Computed values

compound	symmetry	case	method	remark	result	lab value
MgO	Fm-3m	(001) surface, 4.3 Å film	PW91	doubtful: it includes the strain energy of another functional's geometry	specific surface energy 0.90 J m-2	surface energy 1.15 J/m² ((001) face, extrapolated to 0 K)
ilmenite MgSnO3	-	(0001)-oriented surface, film 18.8 angstroms in thickness	revPBE+D3(BJ)	-	calculated smallest direct gap 3.019 eV	-
ordered GeS0.25Te0.75	#8	-	PBE+rVV10L	doubtful: it includes the strain energy of another functional's geometry	E_form -0.13 eV per atom	-
AgReO4	#88	point defect V_Ag^0, 24-site supercell	LDA+U	-	calculated widest DOS gap near the Fermi level EF 2.287 eV; calculated energy of the lowest unoccupied state relative to the highest occupied state 0.000 eV	-
Co2Pd	-	(001) film, about 12 Å thick ({110} on the underlying cubic axes), with Fe for the outermost Co	DFT (PBE)	-	total magnetic moment per atom 1.57 μB per atom	-
CaF2-type CoSi2	-	point defect H_i^0, 24-site supercell	DFT (PBEsol)	-	DOS within ~0.4 eV of EF 0.308 states/eV per atom	-
ordered Na0.5Li1.5CrO4	#12	-	DFT (PBEsol)	-	mass density 2.854 g/cm3; average nearest-neighbor distance 1.774 Å; unit-cell parameter a 8.727 Å; b-axis length 5.814 Å; lattice constant c 6.324 Å; conventional-cell β 90.30 degrees	-
InGa5N6	#157	(10-10)-oriented surface, film 14.6 angstroms in thickness	HSE06@PBE	-	valence band maximum below the vacuum level 6.79 eV	-
PdSeS	P213	-	DFT (r2SCAN)	-	E_form -0.27 eV per atom	-
Ti3MoAl8	#44	point defect C_i^0, 24-site supercell	vdW-DF-cx	-	DOS within ~0.4 eV of EF 0.514 states/eV per atom	-
NaAgO2	C2/m	-	DFT (PBEsol)	-	shortest interatomic distance 2.002 Å	-
zircon-type HfSiO4	-	(110)-oriented surface, film 11.7 angstroms in thickness	DFT (r2SCAN)	-	specific surface energy 1.51 J m-2	-